(CH3)3CN ligand loss from Ta((CH3)3CN)(NH3)* to give Ta(NH3)* and (CH3)3CN* on the N-terminated ε-TaN(10-11) surface / harmonic transition-state theory on rev-vdW-DF2 (remark: this method missed its lab check on barriers; the saddle has no imaginary mode on a rigid slab) / log10 of the forward rate constant in s⁻¹ (200 °C) 2.8 / log10 of the forward rate constant in s⁻¹ (300 °C) 4.5 / log10 of the forward rate constant in s⁻¹ (400 °C) 5.7 / log10 of the backward rate constant in s⁻¹ (300 °C, per site at unit coverages) 4.0
InGaZnO4 with an amorphous structure, O atom (bonded to 2 In and 1 Ga at 1.80 to 2.12 Å), non-defective cell, melt-quench realization 3 / r2SCAN with semicore states (remark: such values missed their lab check; a learned potential made the glass) / quadrupole coupling C_Q of ¹⁷O 6.26 MHz
pristine CoSi2(111) terminated by a complete Si–Co–Si triple layer, C atom (in CO; bonded to O, and to Co of the surface) of reacted COS (split into CO (on Co) and S (on Co and Si)), adsorbed at a surface density of 0.91 × 10¹⁴ per cm² / r2SCAN ΔSCF on r2SCAN+rVV10 geometries (remark: its lab check passed, but had no case like this; other products may be lower) / core-level C 1s binding energy (from the Fermi level, calibrated to one measured line) 286.01 eV
interstitial H near the a-Al2O3/a-InGa3Zn2O8 interface, site in a-Al2O3 at 2.6 Å from interface no. 1, bound to 1 O in the +1 state and to 1 Al in the -1 state / HISS (remark: one site in one model; shallow levels aren't counted) / stable charge across the gap of amorphous InGa3Zn2O8 1 e
gas-phase reaction Ru(hfac)2(CO)2 → Ru(hfac)(CO)2 + hfac, hfac: hexafluoroacetylacetonate / a collision-limit estimate on PBE0-D3(BJ) with Lindemann falloff (remark: not checked against measurements) / log10 of an upper bound on the rate constant in s⁻¹ (300 °C, in 100 Pa of N2) -7.1
amorphous indium gallium zinc oxide with an atomic ratio of In:Ga:Zn = 4:1:1, In atom (bonded to 5 O and 1 H; to 5 O without the defect; 2.09 Å from the defect) at interstitial H (charge -1; as H on metal; nearest metals In at 1.9 Å, In at 2.1 Å, In at 2.9 Å, In at 3.0 Å and Zn at 3.4 Å) / r2SCAN (remark: such values missed their lab check, which had only other elements; a learned potential made the glass; usually not the lowest form at this charge; the sign means little, as η is near 1) / quadrupole coupling C_Q of ¹¹⁵In -250 MHz / field-gradient asymmetry η 0.97
reaction Ru(CH3)Cp(CO)2* + O* → Ru(CH3)(CO)2* + cyclo[CH(O)CHCHCHCH]* on Ru(0001) / optB88-vdW//rev-vdW-DF2 (remark: the same calculation in rev-vdW-DF2 missed its lab check; only an estimate, as no saddle converged) / activation barrier from the separately adsorbed reactants 1.89 eV
Sb_6 adsorbed on a 2D h-BN monolayer, lowest-energy geometry found, no chemical reaction with the support / HSE06+D3(BJ)//r2SCAN+rVV10 (remark: the same calculation in r2SCAN+rVV10 missed its lab check) / binding energy per atom against isolated adatoms (positive if bound) 2.19 eV / binding energy per atom against free atoms (positive if bound) 2.43 eV / energy to split into adsorbed clusters of 4 and 2 atoms 1.51 eV
0.25 ML O(fcc)/Ir(111)-(2×2), Mo atom (bonded to 6 F, and to O of the surface) of intact adsorbed MoF6, adsorbed at a surface density of 0.98 × 10¹⁴ per cm² / PBEsol ΔSCF on r2SCAN+rVV10 geometries (remark: not checked against measurements; partly dissociated, with a bond stretched by over 18%; a bond of the surface opens; less sure for a transition metal in a compound) / core-level Mo 3d5/2 binding-energy shift (relative to Mo bonded to 6 F in gaseous MoF6, after adding the adsorbate-free surface's work function) -5.80 eV
gaseous Au(CNMe), name: (methyl isocyanide)gold / ωB97M-V//ωB97X-D3(BJ) / Au 6s share of the orbital emptied by vertical ionization 67 % / C 2s share of the orbital emptied by vertical ionization 12 % / Au 5d share of the orbital emptied by vertical ionization 5 % / share of the orbital emptied by vertical ionization that lies outside the free atoms' occupied shells 13 % / root-mean-square radius of the orbital emptied by vertical ionization 1.7 Å
dissociation of adsorbed CHCNCH into adsorbed CHNCC and H on the Al/Co-terminated CoAl(110) surface / r2SCAN+rVV10//rev-vdW-DF2 (remark: not checked against measurements; the slab's lower magnetic state isn't used) / reaction energy (each species adsorbed separately) 0.29 eV
a single Ru adatom at a B step (with a triangular microfacet) of Ni(111) / r2SCAN+rVV10 (remark: this method missed its lab check on metal adatoms; the adatom is metastable, as it's lower once it enters or rearranges the surface) / adsorption energy at the step's foot, from the free atom (negative if bound) -5.538 eV
Na-doped zincblende Zn0.67Mg0.33O (4.17% cation substitution) with charge-compensating vacancies on 2.08% of the O sites, stress-free, Zn30Mg16Na2O47 SQS supercell, one configuration / r2SCAN (remark: not checked against measurements) / lattice constant a 4.577 Å
baddeleyite (ZrO2), F incorporated on the O sublattice next to an O vacancy, charge 0, spin 1/2, on the O site with 4 Zr at a mean 2.21 Å and the O site with 3 Zr at a mean 2.09 Å, about C1 symmetry, nucleus: Zr with 7 O at 2.04 to 2.29 Å, 5.81 Å from the atom with the most spin / PBEsol on HSE06 geometries (remark: hardly checked against measurements for such a metal; the orbital term is left out, and may be large; the isotropic part lacks core polarization) / axial ⁹¹Zr hyperfine coupling b (A∥ = a + 2b) 0.66 MHz
aqueous cleavage of the Hf-N bond of Hf(NH2)3-NHHf(NH2)3 (a cluster model of a nitrogen-rich nitride of Hf) by F⁻, microsolvated by 3 extra waters, 1 mol/L etchant, metal binds the entering ligand first / r2SCAN-D4/SMD//B3LYP-D4 (remark: this method missed its lab check; includes the metal's uptake of water; the metal may hold too few waters; forms with a further bridge, which can be much lower, were left out) / Gibbs energy of the reactant complex relative to the separated reactants (25 °C) -255.7 kJ/mol / Gibbs energy of the first transition state relative to the separated reactants (Hf-F forms, 25 °C) -232.8 kJ/mol / Gibbs energy of the intermediate relative to the separated reactants (with the bond whole and a new group other than water on the metal, 25 °C) -294.9 kJ/mol / Gibbs energy of the second transition state relative to the separated reactants (Hf-N breaks, 25 °C) -261.2 kJ/mol / Gibbs energy of the product complex relative to the separated reactants (25 °C) -293.7 kJ/mol
an O vacancy near the interface of amorphous SiO2 on amorphous InGaZnO4, 1.6 Å into the amorphous SiO2 from interface 1, total charge +1, reaction: H in the O vacancy → the vacancy + H on a nearby anion / HSE06 (remark: one path at one site in one model; may include a change elsewhere in the stack; not checked against measurements) / forward barrier 2.04 eV / reverse barrier 2.32 eV / reaction energy (final less initial state) -0.28 eV